First-principles data

compound & space group & functional & result \\
\hline
AlGa$_{3}$Hf$_{3}$Tl$_{5}$ & F222, No. 22 & SevenNet-0 (machine-learned potential) & highest zone-centre vibration of the computed cell 234.0 cm⁻¹; energy of mixing from HfGaAl2 and HfGaTl2 in the I4/mmm structure 30.41 meV/atom \\
Y8Ni4AlGa3 & I4/mmm & SevenNet-l3i5 (machine-learned potential) & highest zone-centre vibration of the computed cell 242.6 cm⁻¹; energy of mixing from Y2NiGa and Y2NiAl in the P4/mmm structure -0.988 meV/atom \\
Na3LiPtO4 & Cm & MACE-MPA-0 (machine-learned potential) & highest zone-centre vibration of the computed cell 602.9 cm⁻¹; energy of mixing from Li4PtO4 and Na4PtO4 in the I4/m structure 16.25 meV/atom \\
AlB$_{5}$N$_{6}$ & P$\bar{6}$2m, No. 189 & rVV10 & highest zone-centre vibration of the computed cell 1384 cm⁻¹ \\
AlGe$_{2}$InO$_{8}$Sr & P3, No. 143 & MACE-MPA-0 (machine-learned potential) & highest zone-centre vibration of the computed cell 972.8 cm⁻¹ \\
CdSn5S6 & C2/m & SevenNet-l3i5 (machine-learned potential) & highest zone-centre vibration of the computed cell 230.4 cm⁻¹ \\
AuPd$_{3}$Y$_{2}$Zn$_{10}$ & Cm, No. 8 & PET-MAD-S 1.6 (machine-learned potential) & highest zone-centre vibration of the computed cell 219.7 cm⁻¹ \\
Ni$_{3}$PtSi$_{3}$Ti & Cmm2, No. 35 & PET-OMat-S (machine-learned potential) & highest zone-centre vibration of the computed cell 358.5 cm⁻¹ \\
Pb$_{4}$S$_{2}$Se$_{3}$Sn$_{2}$Te & Amm2, No. 38 & MACE-MPA-0 (machine-learned potential) & highest zone-centre vibration of the computed cell 204.0 cm⁻¹ \\
AgCNTe & Pnnm, No. 58 & PET-MAD-S 1.6 (machine-learned potential) & highest zone-centre vibration of the computed cell 2150 cm⁻¹ \\
Y3ScSi6Ge6 & Cm & PET-OMat-S (machine-learned potential) & highest zone-centre vibration of the computed cell 396.5 cm⁻¹; energy of mixing from Y2Si3Ge3 and Sc2Si3Ge3 in the C2/m structure 4.347 meV/atom \\
CaCl$_{8}$MgSr$_{2}$ & Immm, No. 71 & SevenNet-0 (machine-learned potential) & highest zone-centre vibration of the computed cell 237.4 cm⁻¹; energy of mixing from SrCaCl4 and SrMgCl4 in the Cmmm structure 1.191 meV/atom \\